Simulation summary

bare (101̄0) face of AlN, Al atom (bonded to 3 Cl, and to 2 N and Al of the surface) of intact adsorbed AlCl3, adsorbed at a surface density of 1.08 × 10¹⁴ per cm² by r2SCAN ΔSCF on r2SCAN+rVV10 geometries (remark: its lab check passed, but had no case like this; at best metastable, as a reacted form is lower) => core-level Al 2p3/2 binding-energy shift (relative to the substrate's own line) 2.73 eV, initial-state part of the Al 2p3/2 shift (relative to the substrate's own line) 2.68 eV, final-state (screening) part of the Al 2p3/2 shift (relative to the substrate's own line) 0.05 eV
diamond-cubic Ge (Fd-3m), interstitial F, in its lowest form at each charge by DD-r2SCAN => relaxation volume (charge -1, Fermi level at the valence band top) 6.2 Å³, relaxation volume (charge -1, Fermi level at the conduction band bottom) -1.5 Å³, slope of the formation energy with tensile biaxial strain in the (001) plane (charge -1, Fermi level at the valence band top) -37 meV/%, slope of the formation energy with tensile strain under uniaxial stress along [110] (charge -1, Fermi level at the valence band top) -18 meV/%
Σ97 (978)[11-2] symmetric tilt grain boundary in bcc W by r2SCAN + Landauer transport (remark: this method missed its lab check; may not be converged) => specific resistance 1.43 fΩ m², mean electron reflection probability 54.7 %, Landauer conductance per area 0.3823 ×10¹⁵ S/m²
dissociation of gaseous MgBr into Mg and Br atoms by CCSD(T)//ωB97X-D3(BJ) (remark: not checked against measurements) => bond dissociation energy at 0 K 2.59 eV
gaseous SiMe2(tBu)⁻, singlet, anion of: (tert-butyl)dimethylsilicon by ωB97X-D3(BJ) => zero-point energy 5.266 eV
Hf₀.₅Zr₀.₅O₂ in the polar orthorhombic Pca2_1 structure doped with Sn at 6.25% of cation sites and containing uncompensated O vacancies at 1.56% of O sites, at zero stress, one Hf₁₅Zr₁₅Sn₂O₆₃ SQS realization, spatially uniform switching, roles of polar and spacer layers exchanged by HSE06 on r2SCAN+rVV10 geometries (remark: another path to the same state is lower) => calculated band gap (at the transition state) 3.86 eV
single Ni adatom on free-standing monolayer h-BN with one B monovacancy under 6% biaxial tensile strain by RPBE on r2SCAN+rVV10 geometries (remark: the same calculation in r2SCAN+rVV10 missed its lab check) => binding energy (at its deepest site, against the free atom, positive if bound) 7.33 eV, energy relative to an adatom on the pristine sheet (at its deepest site) -6.45 eV
amorphous GaZnO_x (Ga/Zn = 1/1), Ga atom (with a share of the trapped electrons; neighbours O at 1.88, 1.88 and 1.92 Å; nearest metal Ga at 2.48 Å; 4.72 Å from the defect) at an O vacancy holding one H (charge -1; as H on metal; the missing O was bonded to 2 Ga and 1 Zn; nearest metals Ga at 1.9 Å, Zn at 1.9 Å, Ga at 2.4 Å, Zn at 3.2 Å and Ga at 3.3 Å) by r2SCAN (remark: a learned potential made the glass; metals trap two of the electrons, and in HSE06 such forms are almost never as stable as charge +1) => gain of s electrons in the atom's sphere (relative to the same atom without the defect) 0.10
Rh (Fm-3m), I trapped at a vacancy, vacancies in equilibrium, under 1 bar each of HI and H2, if no compound forms by r2SCAN+rVV10 on rescaled r2SCAN geometries (remark: not checked against measurements) => log10 of the solubility in I atoms per host atom (100 °C) -37.0, log10 of the solubility in I atoms per host atom (400 °C) -22.7, log10 of the solubility in I atoms per host atom (800 °C) -16.1
Ta at the Σ11 (113)[1-10] symmetric tilt grain boundary in fcc Ir, one solute atom per 0.86 nm² by PBEsol (remark: the same calculation in r2SCAN missed its lab check) => segregation energy from a substitutional site in bulk Ir (negative if bound) (most stable site) -0.10 eV
gas-phase reaction HF + SiCl(OSiH3)3 → HCl + SiF(OSiH3)3, second reactant: a molecular model of a chloride; surface modeled: silica by ωB97X-D3(BJ) => H-F distance (reacting bond in the first reactant) 0.93 Å, H-F Mayer bond order (reacting bond in the first reactant) 0.97, Si-Cl distance (reacting bond in the second reactant) 2.06 Å, Si-Cl Mayer bond order (reacting bond in the second reactant) 1.12, Hirshfeld charge on the Si at the reaction site in the second reactant 0.57 e
O interstitial in amorphous In-Ga-Zn-O (In:Ga:Zn = 3:1:1), site with a peroxo group for q = 0, binding Ga (1.97 Å) and In (2.19 Å) through one O, Zn (2.01 Å) and In (2.20 Å) through the other by HSE06 (remark: a learned potential made the glass; not checked against measurements, and a related check on crystals missed; one site in one model) => transition level above valence band (0/-2) 1.62 eV
formation of Mo(HBr)(NH₂)Br₂* from Mo(NH₃)Br₃* on the Mo/N-terminated (001) surface of β-Mo₂N by rev-vdW-DF2 (remark: this method missed its lab check; the barrier may be far too high, as the path may not begin at the reactant's lowest pose; only an estimate, as no saddle converged) => activation barrier from the adsorbed reactant 1.48 eV
a shorted capacitor of tetragonal (P4mm) KNbO3 (001) between TiN(001) electrodes, 17 cation planes thick, ending in NbO2, rock-salt TiN strained to fit the film, abrupt single-domain model by r2SCAN+rVV10 (remark: not checked against measurements; the electrode is strained by up to 6.0%; carriers spilled into the film in r2SCAN+rVV10, so barriers and fields reflect a pinned band edge, not the interface) => out-of-plane polarization in the film's middle as a share of the bulk's 86 %
amorphous InGaO_x (In/Ga = 1/1), O atom (bonded to 1 In and 2 Ga at 1.87 to 2.06 Å), sample 3, generated by quenching, no defect introduced by r2SCAN (remark: such values missed their lab check; a learned potential made the glass) => quadrupole coupling C_Q of ¹⁷O 3.92 MHz, field-gradient asymmetry η 0.58
amorphous InGaZnO_x (In/Ga/Zn molar ratio 4/2/3), Ga atom (bonded to 4 O; 3.71 Å from the defect) at interstitial H (charge -1; as H on metal; nearest metals In at 1.9 Å, In at 1.9 Å, Zn at 3.5 Å, Zn at 3.5 Å and In at 3.6 Å) by r2SCAN (remark: not checked against measurements; a learned potential made the glass; usually not the lowest form at this charge; includes a lasting rearrangement of the glass; without the cell's charged background, about 0.2 eV higher per unit of positive charge; with the core hole its sign may differ) => initial-state Ga 1s binding-energy shift (relative to its element's mean in the defect-free film) -0.10 eV, initial-state Ga 1s binding-energy shift (relative to the same atom without the defect) 0.01 eV